With binary-encounter-Bethe (BEB) theory on Hartree-Fock orbitals with an ωB97M-V threshold, we obtain for gaseous Cu(dmap) (name: (1-dimethylamino-2-propoxo)copper) (remark: not checked against measurements; its ionization threshold is unsure; Hartree-Fock's electronic state may differ from DFT's) a Maxwell-averaged electron ionisation rate coefficient ⟨σv⟩ at T_e = 2 eV of 5.7e-16 m³/s, a Maxwell-averaged electron ionisation rate coefficient ⟨σv⟩ at T_e = 3 eV of 3.6e-15 m³/s, a Maxwell-averaged electron ionisation rate coefficient ⟨σv⟩ at T_e = 5 eV of 2.2e-14 m³/s and a Maxwell-averaged electron ionisation rate coefficient ⟨σv⟩ at T_e = 10 eV of 1.1e-13 m³/s. Calculations on gaseous PdH (name: palladium monohydride) with binary-encounter-Bethe (BEB) theory on Hartree-Fock orbitals with an ωB97M-V threshold (remark: not checked against measurements; Hartree-Fock's electronic state may differ from DFT's) yield a Maxwell-averaged electron ionisation rate coefficient ⟨σv⟩ at T_e = 2 eV of 2.8e-16 m³/s, a Maxwell-averaged electron ionisation rate coefficient ⟨σv⟩ at T_e = 3 eV of 1.9e-15 m³/s, a Maxwell-averaged electron ionisation rate coefficient ⟨σv⟩ at T_e = 5 eV of 1.1e-14 m³/s and a Maxwell-averaged electron ionisation rate coefficient ⟨σv⟩ at T_e = 10 eV of 5e-14 m³/s. With binary-encounter-Bethe (BEB) theory on Hartree-Fock orbitals with an ωB97M-V threshold, we obtain for gaseous Ge(vinyl)4 (name: tetravinylgermane) (remark: not checked against measurements) a Maxwell-averaged electron ionisation rate coefficient ⟨σv⟩ at T_e = 2 eV of 7e-16 m³/s, a Maxwell-averaged electron ionisation rate coefficient ⟨σv⟩ at T_e = 3 eV of 5.4e-15 m³/s, a Maxwell-averaged electron ionisation rate coefficient ⟨σv⟩ at T_e = 5 eV of 3.3e-14 m³/s and a Maxwell-averaged electron ionisation rate coefficient ⟨σv⟩ at T_e = 10 eV of 1.6e-13 m³/s. Calculations on gaseous SiEtCl2 (name: dichloro(ethyl)silicon) with binary-encounter-Bethe (BEB) theory on Hartree-Fock orbitals with an ωB97M-V threshold (remark: not checked against measurements) yield a Maxwell-averaged electron ionisation rate coefficient ⟨σv⟩ at T_e = 2 eV of 3.8e-16 m³/s, a Maxwell-averaged electron ionisation rate coefficient ⟨σv⟩ at T_e = 3 eV of 2.8e-15 m³/s, a Maxwell-averaged electron ionisation rate coefficient ⟨σv⟩ at T_e = 5 eV of 1.9e-14 m³/s and a Maxwell-averaged electron ionisation rate coefficient ⟨σv⟩ at T_e = 10 eV of 9.9e-14 m³/s. With binary-encounter-Bethe (BEB) theory on Hartree-Fock orbitals with an ωB97M-V threshold, we obtain for gaseous Cu(hfac) (name: (hexafluoroacetylacetonato)copper) (remark: not checked against measurements; its ionization threshold is unsure; Hartree-Fock's electronic state may differ from DFT's) a Maxwell-averaged electron ionisation rate coefficient ⟨σv⟩ at T_e = 2 eV of 1.9e-16 m³/s, a Maxwell-averaged electron ionisation rate coefficient ⟨σv⟩ at T_e = 3 eV of 1.5e-15 m³/s, a Maxwell-averaged electron ionisation rate coefficient ⟨σv⟩ at T_e = 5 eV of 1.1e-14 m³/s and a Maxwell-averaged electron ionisation rate coefficient ⟨σv⟩ at T_e = 10 eV of 7.6e-14 m³/s. With binary-encounter-Bethe (BEB) theory on Hartree-Fock orbitals with an ωB97M-V threshold, we obtain for gaseous MoH(CO)4 (name: tetracarbonylhydridomolybdenum) (remark: not checked against measurements; its ionization threshold is unsure; Hartree-Fock's electronic state may differ from DFT's) a Maxwell-averaged electron ionisation rate coefficient ⟨σv⟩ at T_e = 2 eV of 6.1e-16 m³/s, a Maxwell-averaged electron ionisation rate coefficient ⟨σv⟩ at T_e = 3 eV of 3.8e-15 m³/s, a Maxwell-averaged electron ionisation rate coefficient ⟨σv⟩ at T_e = 5 eV of 2e-14 m³/s and a Maxwell-averaged electron ionisation rate coefficient ⟨σv⟩ at T_e = 10 eV of 1e-13 m³/s. Calculations on gaseous Zn(OtBu) (name: (tert-butoxo)zinc) with binary-encounter-Bethe (BEB) theory on Hartree-Fock orbitals with an ωB97M-V threshold (remark: not checked against measurements) yield a Maxwell-averaged electron ionisation rate coefficient ⟨σv⟩ at T_e = 2 eV of 4.1e-16 m³/s, a Maxwell-averaged electron ionisation rate coefficient ⟨σv⟩ at T_e = 3 eV of 2.9e-15 m³/s, a Maxwell-averaged electron ionisation rate coefficient ⟨σv⟩ at T_e = 5 eV of 1.9e-14 m³/s and a Maxwell-averaged electron ionisation rate coefficient ⟨σv⟩ at T_e = 10 eV of 9.8e-14 m³/s. Calculations on gaseous IO (name: iodine monoxide) with binary-encounter-Bethe (BEB) theory on Hartree-Fock orbitals with an ωB97M-V threshold (remark: not checked against measurements) yield a Maxwell-averaged electron ionisation rate coefficient ⟨σv⟩ at T_e = 2 eV of 2.1e-16 m³/s, a Maxwell-averaged electron ionisation rate coefficient ⟨σv⟩ at T_e = 3 eV of 1.6e-15 m³/s, a Maxwell-averaged electron ionisation rate coefficient ⟨σv⟩ at T_e = 5 eV of 9.7e-15 m³/s and a Maxwell-averaged electron ionisation rate coefficient ⟨σv⟩ at T_e = 10 eV of 4.6e-14 m³/s. With binary-encounter-Bethe (BEB) theory on Hartree-Fock orbitals with an ωB97M-V threshold, we obtain for gaseous ZnH(OEt) (name: ethoxohydridozinc) (remark: not checked against measurements) a Maxwell-averaged electron ionisation rate coefficient ⟨σv⟩ at T_e = 2 eV of 2e-16 m³/s, a Maxwell-averaged electron ionisation rate coefficient ⟨σv⟩ at T_e = 3 eV of 1.7e-15 m³/s, a Maxwell-averaged electron ionisation rate coefficient ⟨σv⟩ at T_e = 5 eV of 1.1e-14 m³/s and a Maxwell-averaged electron ionisation rate coefficient ⟨σv⟩ at T_e = 10 eV of 6.3e-14 m³/s. Calculations on gaseous GaH(OH)2 (name: hydridodihydroxogallium) with binary-encounter-Bethe (BEB) theory on Hartree-Fock orbitals with an ωB97M-V threshold (remark: not checked against measurements) yield a Maxwell-averaged electron ionisation rate coefficient ⟨σv⟩ at T_e = 2 eV of 7e-17 m³/s, a Maxwell-averaged electron ionisation rate coefficient ⟨σv⟩ at T_e = 3 eV of 7.6e-16 m³/s, a Maxwell-averaged electron ionisation rate coefficient ⟨σv⟩ at T_e = 5 eV of 6.1e-15 m³/s and a Maxwell-averaged electron ionisation rate coefficient ⟨σv⟩ at T_e = 10 eV of 3.7e-14 m³/s. With binary-encounter-Bethe (BEB) theory on Hartree-Fock orbitals with an ωB97M-V threshold, we obtain for gaseous Ru(EtCp)Me(CO) (name: carbonyl(ethylcyclopentadienyl)(methyl)ruthenium) (remark: not checked against measurements; Hartree-Fock's electronic state may differ from DFT's) a Maxwell-averaged electron ionisation rate coefficient ⟨σv⟩ at T_e = 2 eV of 1e-15 m³/s, a Maxwell-averaged electron ionisation rate coefficient ⟨σv⟩ at T_e = 3 eV of 6.5e-15 m³/s, a Maxwell-averaged electron ionisation rate coefficient ⟨σv⟩ at T_e = 5 eV of 3.7e-14 m³/s and a Maxwell-averaged electron ionisation rate coefficient ⟨σv⟩ at T_e = 10 eV of 1.8e-13 m³/s. Calculations on gaseous Si(NEtMe)(OMe)2 (name: (ethylmethylamido)dimethoxosilicon) with binary-encounter-Bethe (BEB) theory on Hartree-Fock orbitals with an ωB97M-V threshold (remark: not checked against measurements) yield a Maxwell-averaged electron ionisation rate coefficient ⟨σv⟩ at T_e = 2 eV of 6.6e-16 m³/s, a Maxwell-averaged electron ionisation rate coefficient ⟨σv⟩ at T_e = 3 eV of 4.2e-15 m³/s, a Maxwell-averaged electron ionisation rate coefficient ⟨σv⟩ at T_e = 5 eV of 2.5e-14 m³/s and a Maxwell-averaged electron ionisation rate coefficient ⟨σv⟩ at T_e = 10 eV of 1.3e-13 m³/s.